Computed values

formula, symmetry, case, theory, remark, result
pair of neutral Tc and Hg atoms in vacuum, -, lowest electronic state found, scalar-relativistic r2SCAN, -, highest occupied molecular orbital energy at a separation of 1.5 Å -3.97 eV; highest occupied molecular orbital energy at a separation of 1.6 Å -3.79 eV; highest occupied molecular orbital energy at a separation of 1.8 Å -3.70 eV; highest occupied molecular orbital energy at a separation of 2 Å -4.03 eV; highest occupied molecular orbital energy at a separation of 2.2 Å -3.91 eV; highest occupied molecular orbital energy at a separation of 2.4 Å -3.75 eV
(111)-stacked superlattice of perovskite-structured SrTiO3 and BaTiO3, -, "3 and 1 cation planes in turn, stress-free, space group Cm, pseudocubic axes a ≤ b ≤ c", PBEsol, "not checked against measurements; the cell is polar, so this may be a frozen ferroelectric's response; its symmetry isn't settled; omits the quantum motion that keeps real SrTiO3 non-polar", ionic contribution to the polarization based on formal charges 16.6 μC cm⁻²
Co(cyclo[CCHCHCHCH]) adsorbed on Si-terminated CoSi2(111) precovered with 2.0 Co(Cp) per nm², -, 1.49 nm² cell, rev-vdW-DF2, this method missed its lab check on clean surfaces; the clean surface's cell may differ in width, adsorption energy penalty vs. the clean surface (positive = weaker binding) 0.28 eV
"reaction In(OH)2(H2O)-OIn(OH)2(H2O) + HO2⁻ (aq, In-O cleavage, anion O-O bond kept, In2O3 cluster model)", -, "3 further explicit waters, etchant at 1 mol/L, a path on which the metal first binds the new group", PBE0-D3(BJ)/SMD//B3LYP-D4, "this method missed its lab check; the metal has fewer neighbors than in many solids, so may react far more easily than its film; the metal may hold too few waters; ωB97M-V's barriers on metals are below measured ones; forms with a further bridge, which can be much lower, were left out", Gibbs free energy of activation ΔG‡ at 25 °C for the greatest climb from the reactants or any previously reached minimum 37.2 kJ mol⁻¹; log10 of the reaction rate per bond in 1/s from the Eyring equation at 25 °C with 1 M etchant 6.3
amorphous In-Ga oxide (In:Ga = 1:2), -, "O atom (bonded to 1 In and 2 Ga; to 2 In and 1 Ga without the defect; 2.08 Å from the defect) at an O vacancy holding one H (charge +1; as H on metal; the missing O was bonded to 2 In and 2 Ga; nearest metals Ga at 1.8 Å, Ga at 2.2 Å, In at 2.3 Å, In at 2.7 Å and Ga at 3.5 Å)", r2SCAN, such values missed their lab check; a learned potential made the glass; includes a lasting rearrangement of the glass, electric quadrupole coupling constant C_Q of the O-17 nucleus 4.34 MHz; η (EFG) 0.39
"methylated amorphous SiO2 (a model of SiOCH), with 2.8 Si-CH3 and 1.4 OH per nm²", -, "tricarbonyl(cycloheptatriene)molybdenum adsorbed, 1.45 nm² cell", rev-vdW-DF2//r2SCAN+rVV10, not checked against measurements; one patch of a glass that a learned potential made; the slab may have a lower form, energy change on adsorption of the intact molecule (negative if bound) -0.72 eV
gaseous Zr(OtBu), -, name: (tert-butoxo)zirconium, CCSD(T)//ωB97X-D3(BJ), not checked against measurements, vertical IE 6.03 eV; IE_ad 5.97 eV; vertical first electron affinity 0.21 eV; adiabatic electron affinity (EA_a) 0.33 eV; vertical electron detachment energy of the anion 0.47 eV
reaction CF3CH=CF2(g) + e⁻ → CF2CHCF2(g) + F⁻(g), -, "parent molecule: 1,1,3,3,3-pentafluoropropene", ωB97M-V//ωB97X-D3(BJ), not checked against measurements, thermochemical threshold Eth(0 K) 1.69 eV
hydroxylated α-Al2O3(0001) slab bearing 15.3 bridging OH per square nanometer of surface, -, "band of the O-H stretch of weakly hydrogen-bonded OH bonded to two Al (mixed with the O-H stretch of hydrogen-bonded OH bonded to two Al; one mode per cell) at the reacting site after the step O-H* + SiMe3Cl → O-SiMe3* + HCl, 1.4 nm² cell", HSE06-D3(BJ), the product may have lower forms, avg. bond length (stretching bonds) 0.954 angstrom
"As dangling bond, one As, one Ga and one In backbond, near the Al2O3/In0.5Ga0.5As(001) interface with As-terminated In0.5Ga0.5As", -, "1.3 Å into the In0.5Ga0.5As from interface 1, the upper As-terminated (001) face of In0.5Ga0.5As against Al2O3, total charge 0, reaction: As-H + H2O → As-OH + H2", r2SCAN, one path at one site in one model; an end point may not be fully relaxed; not checked against measurements, reactant-state energy measured from the neutral passivated site and a gas-phase H2O molecule at infinite separation -0.40 eV
fully passivated Si(100)-2×1 with one OH on each dimer atom along one side of the row and one H on each along the other, -, "band of the antisymmetric Si-O stretch of O bonded to two Si (one mode per cell) at the reacting site after the step O-H* + SiMe3(NMe2) → O-SiMe3* + HNMe2, 1.2 nm² cell", rev-vdW-DF2, the product may have lower forms, avg. bond length (stretching bonds) 1.666 angstrom
reaction [NiCl2]2(g) + 7/5 Si2H6(g) → Ni2Si(s) + 2/5 SiHCl3(g) + 7/5 SiCl2(g) + 4 H2(g), -, -, RPBE//rev-vdW-DF2, "this method missed its lab check, putting depositions too far uphill", "reaction energy without zero-point or thermal corrections -3.95 eV; reaction free energy ΔG(T = 200 °C, pi = 1 bar for each gas) -5.67 eV; reaction free energy ΔG(T = 300 °C, pi = 1 bar for each gas) -5.98 eV; reaction free energy ΔG(T = 400 °C, pi = 1 bar for each gas) -6.30 eV"
rutile-phase TiO2 containing 2 Al in place of Ti and 1 vacant O site per 8 formula units, -, "lowest arrangement found, (101) film strained 50% of the way to the lattice of SnO2, space group P1, the ideal rutile cell's axes, single domain at 0 K and fixed strain", r2SCAN+rVV10 with PBEsol's Born charges and ε∞, "this method missed its lab check; the cell is polar, so this may be a frozen ferroelectric's response; undoped rutile TiO2 comes out much too soft", average static dielectric constant 47.9; static k value in the film thickness direction 65.8; total (electronic + ionic) dielectric constant along a 28.1; static εr along b 29.2; static relative permittivity along the c axis 86.6
gaseous Co(EtCp)2, -, name: bis(ethylcyclopentadienyl)cobalt, ωB97M-V without VV10//ωB97X-D3(BJ), -, μ_tot 0.52 D
Cl on O's site in amorphous InGaZnO4 of low density (5.53 g/cm³), -, "Fermi level at the conduction band minimum, against ½Cl2 and ½O2", r2SCAN, "a learned potential made the glass; not checked against measurements; some of its traps are shallow in r2SCAN, and may ionise in a larger cell", site-to-site standard deviation of the formation energy in charge state -1 0.68 eV
Cl atom loss from gaseous MoF4Cl to form MoF4, -, -, PBE0-D3(BJ)//ωB97X-D3(BJ), not checked against measurements, D_0 2.65 eV
dizirconium silicide, I4/mcm, Si on Zr's site paired with one Zr vacancy, RPBE + transition-state theory with r2SCAN vibrations, the same calculation in r2SCAN missed its lab check on diffusion in compounds; its lowest form is Si vacancy plus 2 × Si on Zr's site; a lower path may exist, "log₁₀(Dd / cm² s⁻¹) of the defect itself at 300 °C, perpendicular to the c axis -19.3"
RuSi, Pm-3m, "free-standing 1.77 nm thick (111) film, 21 atomic layers, both faces Si-terminated, 300 K, current along [10-1]", r2SCAN, not checked against measurements, ballistic conductance normalised to width 9.15 G₀/nm; Sharvin conductance per unit cross section GSh/A 0.401 ×10¹⁵ S/m²; ballistic conductance per unit area normalised by its bulk value 0.932; σ/σ_bulk (same constant τ) 0.701
Al(iPr-amd)I adsorbed on Al/Co-terminated CoAl(110), -, "iPr-amd: N,N'-diisopropylacetamidinate", r2SCAN+rVV10//rev-vdW-DF2, "the same calculation in rev-vdW-DF2 missed its lab check; a bond is so stretched that an adsorbate may be little more than its pieces; some starts fell apart, so it may be short-lived; the slab's lower magnetic state isn't used", E_f [Al(s)/CH4(g)/NH3(g)/HI(g)/H2(g) references] 2.03 eV
planar-constrained hexagonal h-ZnO with 4.17% of the cations replaced by Cd, -, "stress-free, one quasi-random Zn46Cd2O48 cell", r2SCAN+rVV10, not checked against measurements, energy referenced to the wurtzite polymorph 106.9 meV per formula unit
sinoite (disilicon dinitride oxide), -, "Fe_{Si} defect, charge +1, spin 3/2, about C1 symmetry, nucleus: N with 2 Si at 1.75 to 1.76 Å and 1 Fe at 1.79 Å, 1.79 Å from the atom with the most spin", HSE06, the ground state is unsure, ¹⁴N isotropic hyperfine coupling constant 4.37 MHz; nitrogen-14 anisotropic hyperfine parameter (A∥ − a)/2 -4.70 MHz; e²Qq/h (¹⁴N) 2.46 MHz; quadrupole asymmetry parameter 0.72; ∫(ρ↑ − ρ↓) dV over the atom's Voronoi cell -0.024 electrons; s-orbital spin population in the atom's PAW sphere 0.003 electrons
acid–base equilibrium [FeCl(H2O)5]²⁺ ⇌ H⁺ + [FeCl(OH)(H2O)4]⁺ in aqueous medium, -, -, ωB97M-V/SMD//B3LYP-D4 with 12 explicit outer waters, this method missed its lab check; the method's mean absolute error on like measurements is 1.6 log units, "ionisation constant pKa at 25 °C 3.2; standard free energy of reaction (ΔG°_r, 25 °C) 18.1 kJ mol⁻¹"
reaction SiFI⁺(g) → SiF⁺(g) + I(g), -, -, ωB97M-V//ωB97X-D3(BJ), not checked against measurements, dissociation energy (T = 0 K) 0.76 eV
a-InZnO (In:Zn = 1:5), -, "Zn atom (bonded to 4 O; 3.79 Å from the defect) at an O vacancy (charge +2; the missing O was bonded to 4 Zn; nearest metals Zn at 2.0 Å, Zn at 2.4 Å, Zn at 2.4 Å, Zn at 2.5 Å and Zn at 3.2 Å)", r2SCAN, such values missed their lab check; a learned potential made the glass; includes a lasting rearrangement of the glass, ⁶⁷Zn NQCC (C_Q) 16.7 MHz; η (EFG) 0.49
monoclinic hafnia, P2_1/c, "Va_{O}–Va_{O} complex, charge +1, spin 1/2, on the O site with 4 Hf at a mean 2.20 Å and the O site with 3 Hf at a mean 2.08 Å, about C1 symmetry, nucleus: Hf with 6 O at 2.04 to 2.22 Å, 6.28 Å from the atom with the most spin", PBEsol on HSE06 geometries, "hardly checked against measurements for such a metal; the orbital term is left out, and may be large; the isotropic part lacks core polarization", Hf-177 isotropic HFCC 37.9 MHz; axial hyperfine constant b of hafnium-177 with A∥ = a + 2b 4.27 MHz
bare Ru(0001), -, "reaction [CH3O3S]* + HfCp(NMe2)3 → NMe2* + [CH3O3S]Hf(C5H5)(NMe2)2* (HfCp(NMe2)3 = (cyclopentadienyl)tris(dimethylamido)hafnium) at a full inhibitor layer of methanesulfonic acid (bound by MeSO3H → CH3SO3* + ½ H2; 5.7 per nm²), less one molecule per cell,, 1.57 nm² cell, gas at 10 Pa", transition-state theory on r2SCAN+rVV10, "not checked against measurements; from a constrained structure, not a true saddle; with estimated vibrations", log10(ν / s⁻¹) of the reaction out of the adsorbed state at 250 °C 8.4; decadic logarithm of the rate coefficient in s⁻¹ for reaction out of the adsorbed state at 250 °C -19.5
La10Si8O3, P6/mmm, r2SCAN structure, HSE06 + Boltzmann transport with a constant mean free path, the same calculation in r2SCAN missed its lab check, "295 K ordinary Hall coeff. (low field, B along a, − for electrons, + for holes) 3.13 ×10⁻¹⁰ m³/C; low-field ordinary Hall coeff. (295 K, B ∥ c, n-type negative) -7.81 ×10⁻¹⁰ m³/C; orientation-averaged normal Hall coefficient at 295 K (low field, negative for n-type conduction) -0.514 ×10⁻¹⁰ m³/C"
pristine TiN(100), -, "diethyl disulfide adsorbed, 1.16 nm² cell, gas at 10 Pa", transition-state theory on optB88-vdW//r2SCAN+rVV10, not checked against measurements, "lg θeq for molecular adsorption at 250 °C, with no reactions considered -3.3"
an isolated pair of neutral Be and W atoms, -, "lowest electronic state found, the interaction energy over the bare nuclei's repulsion", scalar-relativistic r2SCAN, not checked against measurements, screening function of the repulsive pair potential at 0.45 Å 0.0685; screening function of the repulsive pair potential at 0.5 Å 0.0555; screening function of the repulsive pair potential at 0.6 Å 0.0376
"TaO(OH)2-NHTaO(OH)2 + H3O⁺ acid hydrolysis reaction (aq, Ta–N cleavage, cluster model of oxidized Ta nitride surface)", -, "3 further explicit waters, etchant at 1 mol/L, hydrolysis", LC-ωPBE-D3(BJ)/SMD//B3LYP-D4, "this method missed its lab check; the change with temperature is unreliable; the metal has fewer neighbors than in many solids, so may react far more easily than its film; the metal may hold too few waters; ωB97M-V's barriers on metals are below measured ones; forms with a further bridge, which can be much lower, were left out", log10 of the reaction rate per bond in 1/s from the Eyring equation at 80 °C with 1 M etchant 6.0; log10 of the reaction rate per bond in 1/s from the Eyring equation at 160 °C with 1 M etchant 7.4
2H-tungsten disulphide, -, Fe_{W} defect, DD-RSH-CAM, less sure for a partly filled d or f shell; this method missed its lab check, charge-state transition level (0/-) referenced to the VBM 0.46 eV; charge-state transition level (0/-) under the CBM 1.16 eV; charge-state transition level (-/2-) referenced to the VBM 1.07 eV; charge-state transition level (-/2-) under the CBM 0.54 eV
PZT 50/50, R3m, W_{i} defect, r2SCAN, the spin is unsure; a lower state may be missing, number of unpaired spins in charge state +6 0.0; number of unpaired spins in charge state +2 4; number of unpaired spins in charge state +1 3; number of unpaired spins in charge state 0 2; number of unpaired spins in charge state -1 1; number of unpaired spins in charge state -2 0.0